r2SCAN+rVV10 predicts that the reaction Si-O + HCl → Si-Cl + H-O of one molecule with one Si-O bond in a-SiO₂ with OH:Si = 1:6 (Si₃₆O₇₅H₆ cell) (saddle-point geometry for one typical bond, originally r(Si–O) = 1.6 Å, θ(Si–O–Si) = 150°, CN(attacked Si) = 4 O, CN(leaving O) = 2 Si) (remark: the glass is a bond-switching model) has a Bader effective charge of the Si being attacked of 3.21 e, a Bader charge on the leaving O atom of -1.53 e, a QTAIM charge of the molecule's Cl atom of -0.72 e and a QTAIM charge of the transferred H atom of 0.64 e.
ωB97M-V//ωB97X-D3(BJ) gives the gas-phase dissociation AlH2(OSiMe3)⁻ → AlH2 + OSiMe3⁻ (remark: not checked against measurements) a D(0 K) of 3.04 eV.
r2SCAN+rVV10 gives the band of the Si-O stretch of O bonded to Hf and Si (mixed with the Hf-O stretch of O bonded to Hf and Si; one mode per cell) at the reacting site before the step O-HfCl3* + NH3 → O-HfCl2(NH2)* + HCl (earlier: HfCl4 binds at O-H and loses Cl as HCl) on α-cristobalite SiO₂(101) surface with 4.9 single silanol groups per nm² (simulation cell of 1.6 nm²) (remark: not checked against measurements) an infrared band strength per cell for out-of-plane polarisation of 340 km/mol.
PBE0-D3(BJ) predicts that the gas-phase reaction Al(tBu)3 → Al(tBu)2 + tBu (remark: not checked against measurements) has a bond dissociation enthalpy (BDE) at 298 K of 254.9 kJ mol⁻¹ and a reaction entropy at a temperature of 298 K and a pressure of 1 bar of 218 J/(mol K).
B2GP-PLYP-D3(BJ)//ωB97X-D3(BJ) gives the gas-phase dissociative ionization e⁻ + SiH2(PH3) → SiH2 + PH3⁺ + 2 e⁻ (remark: not checked against measurements) a reaction threshold energy from thermochemistry at 0 K of 10.71 eV.
one-shot HSE06 on r2SCAN+rVV10 orbitals and geometries gives a free-standing (101) film of 8 cation layers cut from polar orthorhombic (Pca21) HfO2 (polar axis c, with 1 × (3 O replaced by 2 N) on each face per 36 Å² cell, faces named by its polarization as cut) (remark: not checked against measurements; the film left that phase as it relaxed, and what it became depends on the search) a surface excess energy per unit area, averaged over the top and bottom surfaces and referenced to the crystal and free NH₃ and H₂O at 0 K of 3.406 J/m2, an energy above the monoclinic bulk (space group P21/c), with NH₃ and H₂O referenced to the free molecules at 0 K of 1038.9 meV per cation and an energy of the substituted film plus released H₂O minus that of the bare film plus consumed NH₃, per 3 O replaced by 2 N of 3.349 eV.
r2SCAN meta-GGA predicts that an O atom (bonded to 1 Ga and 3 Zn; 2.83 Å from the defect) at an O vacancy holding one H (charge -1; as H on metal; the missing O was bonded to 2 Ga and 1 Zn; nearest metals Ga at 1.4 Å, Zn at 1.5 Å, Ga at 2.1 Å, Zn at 3.1 Å and Ga at 3.3 Å) in amorphous Ga-Zn-O with Ga:Zn = 2:1 (remark: not checked against measurements; a learned potential made the glass; metals trap two of the electrons, and in HSE06 such forms are almost never as stable as charge +1; without the cell's charged background, about 0.2 eV higher per unit of positive charge; with the core hole its sign may differ) has an initial-state contribution to the O 1s binding energy shift from the average over O atoms in the defect-free film of -0.39 eV and an initial-state O 1s core-level binding energy shift relative to the same atom in the defect-free structure of -0.18 eV.
r2SCAN meta-GGA gives a Zn atom (neighbours O at 1.93, 1.94, 1.95 and 2.03 Å; nearest metal Ga at 3.10 Å) in amorphous In-Ga-Zn oxide (In:Ga:Zn = 1:2:1) (defect-free, quenched sample 3) (remark: not checked against measurements; a learned potential made the glass) an initial-state contribution to the Zn 1s binding energy shift from the average over Zn atoms in the defect-free film of -0.42 eV.
LDA on r2SCAN+rVV10 geometries predicts that Fe in place of Ti at the head-to-tail 90° domain wall on (101) in tetragonal PbTiO3 (charge -1, defect at (0.5, 0.5, 0.5) of the non-polar parent's cell, one defect per 89 Å² of wall) (remark: not checked against measurements; the periodic cell distorts the wall's potential step; uncorrected for its images' field, which can attract the wall) has an E_bind (defect–wall, positive when attractive) of 0.044 eV and an absolute domain-to-domain energy difference of the defect of 0.007 eV.
RPBE-D3//r2SCAN+rVV10 gives CF adsorbed on Si(100)-(2×1), with one Cl on each dimer atom (coverage 0.85 per nm², reacted: its C on 2 Si, inserted into a surface bond, and in the surface 1 Si-Si bond opened) (remark: not checked against measurements; other products may be lower) a reactive adsorption energy from the gas (negative if exothermic) of -2.81 eV.
RPBE on rescaled r2SCAN geometries predicts that an interstitial N atom (Nᵢ) in IrSi (space group Pnma, no. 62) (N absorbed from N₂ gas into its preferred site, coordinated to 1 Si and 3 Ir) (remark: not checked against measurements) has a solution energy without ZPE correction of 2.11 eV and a ZPE-corrected solution energy (ZPE from r2SCAN) of 2.16 eV.
r2SCAN+rVV10 gives monoclinic (P21/c) ZrO2 with Ca on 3.12% of the cation sites and compensating vacancies on 1.56% of the O sites (clamped to the polar phase's (001) plane at -3% biaxial strain, in its own lowest orientation, one quasi-random Zr31CaO63 cell) a monoclinic angle β of 97.4 °, a volume/cation of 33.75 Å3 and a (σ_xx + σ_yy)/2 with z along the plane normal, tensile positive of -13.9 GPa.
ωB97M-V//ωB97X-D3(BJ) predicts that gaseous IrCl2Br (name: bromodichloroiridium) (remark: not checked against measurements; a ground state's spin is unsure) has an AIE of 9.59 eV, an EA (adiabatic) of 3.54 eV and a vertical detachment energy of the anion of 3.67 eV.
r2SCAN+rVV10 predicts that MoOCl₄/anatase-TiO₂(101), clean surface (adsorbed as the whole molecule, 0.86 per square nanometre) (remark: partly dissociated, with a bond stretched by over 18%; at best metastable, as a reacted form is lower in r2SCAN+rVV10) has a surface preparation energy (distortion to the adsorption geometry) of 2.19 eV, an adsorbate preparation energy of 2.65 eV, an interaction energy (E_int) of the distorted fragments, adsorbate and surface of -6.47 eV, a non-local van der Waals contribution to the adsorption energy of -0.56 eV, a change in zero-point vibrational energy on adsorption of 0.03 eV and a highest harmonic wavenumber of the adsorbate of 1029 cm⁻¹.
LAK with a full core hole on r2SCAN geometries gives an O atom (neighbours In at 2.13 Å (which has 6 O), In at 2.16 Å (6 O), In at 2.16 Å (6 O), In at 2.18 Å (6 O)) in amorphous In-Ga-O with In:Ga = 3:1 (non-defective cell, melt-quench realization 1, spectrum broadened by 1 eV, photon energies calibrated using the experimental ZnO peak) (remark: such values missed their lab check; a learned potential made the glass) an O K-edge absorption threshold (taken at a cross-section of 0.25 Mb) of 532.36 eV, an absorption-weighted mean photon energy ⟨E⟩ at the O K edge from 528 to 548 eV of 538.27 eV, a 1st peak energy in O K-XANES (of 2 peaks) of 534.4 eV and an O K-edge XAS peak position (peak 2 of 2) of 538.6 eV.
rev-vdW-DF2 gives layer of H adatoms on the Si-terminated (112) surface of tetragonal MoSi₂ (A = 1.24 nm²) (remark: the surface itself rearranges; at best metastable in rev-vdW-DF2; may be far too high, as forms that rebuild the surface were set aside) a work function of the adsorbate-covered surface at 23.4 per nm² of 4.32 eV and an average Bader charge per adsorbate at a coverage of 23.4 nm⁻² of -0.55 e.
r2SCAN + T-matrix and Boltzmann transport predicts that a Co atom occupying a C lattice site (Co_C) in 4H-SiC (4H, C(k) site, q = +1, off-center Co (vacancy-interstitial-like), no phonon-carrier scattering, n_def = 1×10²⁰ cm⁻³, orientational average) (remark: this method missed its lab check on dopants that give free carriers) has a lattice thermal conductivity at 300 K with defect scattering from the mass difference only of 228 W m-1 K-1.
r2SCAN ΔSCF gives an O atom (bonded to 1 Al at 1.81 Å and 3 W at 2.03 to 2.15 Å; 3.0 Å from the defect's centre; 1.1 Å outside the electrode's outer plane) at Cl on O's site (1.8 Å into the amorphous Al2O3 from the electrode's outer plane) in a stack of amorphous Al2O3 between W(110) electrodes with 6.2 more O per nm² (remark: atoms' shifts narrowly missed their lab check; one small model of the interface; the stack has a lower, rebuilt form; includes a wider rearrangement of the stack; atoms move off their sites) a XPS binding-energy shift of O 1s from the same atom's defect-free value of 0.82 eV.
HSE06 on r2SCAN+rVV10 geometries predicts that calcium-doped Hf₀.₅Zr₀.₅O₂ in the polar Pca2_1 phase, Ca on 3.12% of cation sites with compensating V_O on 1.56% of O sites ((111) film, ε_xx = ε_yy = +3%, single SQS cell (Zr₁₆Hf₁₅CaO₆₃), lowest unconstrained switching pathway found, 32 f.u. switched) (remark: the saddle is unconfirmed) has a calculated bandgap (at the transition state) of 5.60 eV.
HSE06 hybrid DFT gives O on N's site in a stack of amorphous SiO₂ between TaN(001) electrodes with 4.0 more O per nm² (in the electrode, 3.5 Å from interface 2, coordinated by 6 Ta, 8.0×10¹³ cm⁻²) (remark: one site in one model; the defect moves or rebonds away from this site; only its sign was checked against measurements) a ΔSBH for electrons (positive = increase in effective work function) of -0.04 eV.
LAK on r2SCAN geometries gives an O atom (bonded to 1 In, 1 Ga and 1 Zn; 3.68 Å from the defect) at interstitial H (charge -1; as a hydroxyl; nearest metals Ga at 2.6 Å, In at 2.7 Å, In at 2.8 Å, In at 2.9 Å and Zn at 2.9 Å) in amorphous phase of In-Ga-Zn-O with 1:4:1 cation stoichiometry (remark: such values missed their lab check; a learned potential made the glass; metals trap two of the electrons, and in HSE06 such forms are almost never as stable as charge +1; includes a lasting rearrangement of the glass) a ¹⁷O QCC (C_Q) of 5.01 MHz.
r2SCAN+rVV10 predicts that pyrrole adsorbed on amorphous Si2N2O with 1.7 NH2, 3.4 OH and 3.4 NH per nm² (coverage 0.85 per nm², intact) (remark: one small patch, and a learned potential made the glass; the surface is metastable, as it has a lower form) has a closest H···N hydrogen-bonding contact from adsorbate N-H to the acceptor N of 1.96 Å and a largest change in d(N–H) from the free to the adsorbed molecule of 0.018 Å.
r2SCAN+rVV10 gives Sb-doped wurtzite GaN with Sb on 8.33% of cation sites (cell and ions relaxed to zero stress, single Ga₄₄Sb₄N₄₈ SQS cell) a volume/cation of 23.48 Å3, a c/a axial ratio of 1.629 and an average internal structural parameter u of 0.3767.
r2SCAN meta-GGA gives the asymmetric 48.2° grain boundary (5 -7 1)/(-1 -1 1) (Σ15) in fluorite CoSi2 (remark: not checked against measurements) a grain boundary energy of 1.15 J/m2.